DFT results

One impact of a neutral 25 eV Ar atom on F-exchanged α-quartz SiO2(0001) (9.7 geminal silanols per nm², 6.3 OH→F exchanges per nm²) (incident along the normal, aimed at a point 0.1 Å from the highest Si atom, on a line that passes 1.10 Å from F 0.1 Å above the top and 1.50 Å from O 0.4 Å below the top, slab at 0 K, at the moment of the greatest force on the projectile) was studied in r2SCAN molecular dynamics (remark: the total energy wasn't well conserved; one trajectory, not a mean), where its projectile kinetic energy equals 4.60 eV.

Within r2SCAN molecular dynamics, one impact of a neutral 25 eV Ar atom on initially bare monoclinic HfO2(-111), after adding 10.7 HF per nm² (perpendicular impact on a slab at 0 K, lateral offsets of 1.26 Å from H lying 0.3 Å below the uppermost host atom and 1.79 Å from F lying 0.2 Å below it, depth negative above that atom) (remark: the total energy wasn't well conserved; one trajectory, not a mean) is found to have an E_kin of the projectile at 1.2 fs of 25.02 eV, an E_kin of the projectile at 7.1 fs of 24.94 eV, an E_kin of the projectile at 13 fs of 24.27 eV, an E_kin of the projectile at 19.1 fs of 21.98 eV, an E_kin of the projectile at 25.6 fs of 18.82 eV and an E_kin of the projectile at 32.8 fs of 13.02 eV.

One impact of a neutral 50 eV Ar atom on pristine Si0.5Ge0.5(100) in the p(2×2) asymmetric-dimer configuration (θ = 55°, impact parameters 1.65 Å to the topmost Ge and 1.99 Å to Ge at 1.5 Å below the top, T = 0 K, depth z positive into the slab from the highest host atom, z < 0 above it) was studied in r2SCAN molecular dynamics (remark: one trajectory, not a mean), where its E_kin of the projectile at 26.7 fs equals 44.19 eV, its E_kin of the projectile at 31.1 fs equals 45.05 eV, its E_kin of the projectile at 42.9 fs equals 35.87 eV, its E_kin of the projectile at 50.1 fs equals 31.69 eV, its E_kin of the projectile at 75.9 fs equals 32.10 eV and its E_kin of the projectile at 96.2 fs equals 34.91 eV.

One impact of a neutral 75 eV Ar atom on bare Ru(0001) (incident along the normal, aimed at a point 0.1 Å from the middle of the widest gap between the top atoms, on a line that passes 1.46 Å from Ru at the top and 1.58 Å from Ru at the top, slab at 0 K, depths below the host's highest atom, negative above it) was studied in r2SCAN molecular dynamics (remark: one trajectory, not a mean), where its E_kin of the projectile at 22.5 fs equals 39.83 eV, its E_kin of the projectile at 27.3 fs equals 28.73 eV, its E_kin of the projectile at 30.5 fs equals 2.81 eV, its E_kin of the projectile at 40 fs equals 7.14 eV, its E_kin of the projectile at 62.2 fs equals 8.02 eV and its E_kin of the projectile at 92.5 fs equals 8.86 eV.

One impact of a neutral 50 eV Ar atom on rearranged form of amorphous Si3N4 with F and NH (incident along the normal, on a line that passes 0.33 Å from H 1.0 Å below the top and 0.78 Å from N 1.8 Å below the top, slab at 0 K, depths below the host's highest atom, negative above it) was studied in r2SCAN molecular dynamics (remark: one trajectory, not a mean; a learned potential made the glass), where its E_kin of the projectile at 24 fs equals 22.63 eV, its E_kin of the projectile at 30.1 fs equals 20.11 eV, its E_kin of the projectile at 44.2 fs equals 9.87 eV, its E_kin of the projectile at 77.4 fs equals 1.56 eV, its E_kin of the projectile at 198.6 fs equals 0.40 eV and its E_kin of the projectile at 279.6 fs equals 0.24 eV.

One impact of a neutral 25 eV H atom on bare Si(100), with buckled dimers (p(2×2)) (incident along the normal, on a line that passes 1.79 Å from Si at the top and 0.84 Å from Si 1.4 Å below the top, slab at 0 K, depths below the host's highest atom, negative above it) was studied in r2SCAN molecular dynamics (remark: the pseudopotentials make the closest collision's repulsion too low; one trajectory, not a mean), where its E_kin of the projectile at 60.9 fs equals 14.88 eV.

One impact of a neutral 15 eV Ar atom on Mo(110), with half a layer of O in threefold hollows (2×1) (incident along the normal, aimed at a point 0.1 Å from the middle of the widest gap between the top atoms, on a line that passes 1.57 Å from Mo 0.1 Å below the top and 1.60 Å from Mo 0.1 Å below the top, slab at 0 K, depths below the host's highest atom, negative above it) was studied in r2SCAN molecular dynamics (remark: one trajectory, not a mean), where its E_kin of the projectile at 57.1 fs equals 0.60 eV, its E_kin of the projectile at 78.1 fs equals 2.60 eV, its E_kin of the projectile at 96.1 fs equals 3.25 eV, its E_kin of the projectile at 111.1 fs equals 3.43 eV, its E_kin of the projectile at 126.1 fs equals 3.47 eV and its E_kin of the projectile at 141.1 fs equals 3.46 eV.

One impact of a neutral 25 eV Ar atom on bare MgO(100) (incident along the normal, on a line that passes 0.62 Å from O at the top and 1.48 Å from Mg at the top, slab at 0 K, depths below the host's highest atom, negative above it) was studied in r2SCAN molecular dynamics (remark: the total energy wasn't well conserved; one trajectory, not a mean), where its E_kin of the projectile at 84.4 fs equals 0.68 eV, its E_kin of the projectile at 122.9 fs equals 4.45 eV, its E_kin of the projectile at 136.2 fs equals 5.56 eV, its E_kin of the projectile at 148.5 fs equals 6.10 eV and its E_kin of the projectile at 172.2 fs equals 6.27 eV.